Computed values

[r2SCAN+rVV10] monoclinic (P21/c) ZrO2 with La on 6.25% of the cation sites and compensating vacancies on 1.56% of the O sites, clamped to the polar phase's (111) plane at +2% biaxial strain, in its own lowest orientation, one quasi-random Zr30La2O63 cell: mean interatomic distance from La to its bonded neighbors = 2.375 angstrom